Simulation summary

the gas-phase insertion RuOF4 + SiF2 → RuO(SiF3)F3
functional: ωB97X-D3(BJ) (ωB97X-V for some structures)
entropy of activation at 298 K with respect to the free reactants (singlet channel, 1 bar standard state): -153.4 J/(mol K)
ZPE contribution to ΔH‡ relative to the separated reactants on the singlet surface: 1.9 kJ/mol

the gas-phase silylation Ti(CH3)Cl3 + SiHCl3 → Ti(SiCl3)Cl3 + CH4
functional: ωB97X-D3(BJ)
entropy of activation at 298 K with respect to the free reactants (singlet channel, 1 bar standard state): -176.2 J/(mol K)
ZPE contribution to ΔH‡ relative to the separated reactants on the singlet surface: 1.9 kJ/mol

gas-phase ligand-exchange reaction ReCl₅ + SiH₂I₂ → ReCl₄I + SiH₂ClI
functional: ωB97X-D3(BJ) (ωB97X-V for some structures)
entropy change from separated reactants to the triplet-path TS at 298 K and 1 bar: -176.4 J/(mol K)
ΔZPVE from separated reactants to the transition state on the triplet PES: 1.7 kJ/mol

gas-phase ligand exchange Al(CH3CH(CH3)O)(CH3)2 + SiCl(CH3)3 → Al(CH3CH(CH3)O)(CH3)Cl + Si(CH3)4
functional: ωB97X-D3(BJ)
entropy of activation at 298 K with respect to the free reactants (singlet channel, 1 bar standard state): -206.9 J/(mol K)
ZPE contribution to ΔH‡ relative to the separated reactants on the singlet surface: 7.0 kJ/mol

gas-phase abstraction from YCl₃ by SiCl₃ to form YCl₂ and SiCl₄
functional: ωB97X-D3(BJ)
ΔS‡ (298 K, 1 bar, doublet path, vs. separated reactants): -178.9 J/(mol K)
ΔE_ZPE (doublet TS minus separated reactants): 1.7 kJ/mol

gas-phase reaction Sc(Me-amd)3 → Sc(CH3NC(CH3)NCH2)(Me-amd) + HMe-amd, HMe-amd: N,N'-dimethylacetamidine, Me-amd: N,N'-dimethylacetamidinate
functional: PBE0-D3(BJ)
remark: the same calculation in ωB97M-V missed its lab check on main-group barriers; the saddle lies below the separated products; a bond opens before this saddle, over an unknown barrier
transition-state entropy relative to reactants at 298 K and 1 bar, one step: -28 J/(mol K)

reaction of SnCl₄ with H₂O₂ to form Sn(OOH)Cl₃ and HCl in the gas phase
functional: ωB97X-D3(BJ)
entropy of activation at 298 K with respect to the free reactants (singlet channel, 1 bar standard state): -146.8 J/(mol K)
ZPE contribution to ΔH‡ relative to the separated reactants on the singlet surface: -9.4 kJ/mol

gas-phase reaction of RhH(CO)₃ with Si₂H₆ giving the oxidative-addition product RhH(SiH₃)₂(CO)₃
functional: ωB97X-D3(BJ)
entropy of activation at 298 K with respect to the free reactants (singlet channel, 1 bar standard state): -157.2 J/(mol K)
ZPE contribution to ΔH‡ relative to the separated reactants on the singlet surface: 6.2 kJ/mol

gas-phase protolysis MnCp2 + CH3OH → Mn(CH3O)Cp + CpH
functional: ωB97X-D3(BJ)
remark: a ground state's spin is unsure
activation entropy at 298 K and 1 bar (from separated reactants, sextet path): -151.5 J/(mol K)
zero-point contribution to the activation enthalpy (from separated reactants, sextet path): -8.7 kJ/mol

gas-phase reaction SiH3Ph → SiH2 + C6H6
functional: PBE0-D3(BJ)
remark: not checked against measurements
STS − S_reactants at 298 K and 1 bar, single step: -3 J/(mol K)

protolysis reaction HfF₄(g) + CH₃C(O)OH(g) → Hf(CH₃C(O)O)F₃(g) + HF(g)
functional: ωB97X-D3(BJ)
entropy of activation at 298 K with respect to the free reactants (singlet channel, 1 bar standard state): -161.2 J/(mol K)
ZPE contribution to ΔH‡ relative to the separated reactants on the singlet surface: -2.1 kJ/mol

gas-phase protolysis Pt(MeCp)(CH3)(OH)2 + H2O → Pt(MeCp)(OH)3 + CH4
functional: ωB97X-D3(BJ)
entropy of activation at 298 K with respect to the free reactants (singlet channel, 1 bar standard state): -161.1 J/(mol K)
ZPE contribution to ΔH‡ relative to the separated reactants on the singlet surface: -2.1 kJ/mol

gas-phase oxygen transfer IrCp + N2O → IrOCp + N2
functional: ωB97X-D3(BJ)
entropy change from separated reactants to the triplet-path TS at 298 K and 1 bar: -160.9 J/(mol K)
ΔZPVE from separated reactants to the transition state on the triplet PES: -3.5 kJ/mol

bimolecular gas-phase addition step HBr + MoOCl₄ → Mo(OH)BrCl₄
functional: ωB97X-D3(BJ)
entropy of activation at 298 K with respect to the free reactants (singlet channel, 1 bar standard state): -144.1 J/(mol K)
ZPE contribution to ΔH‡ relative to the separated reactants on the singlet surface: -0.7 kJ/mol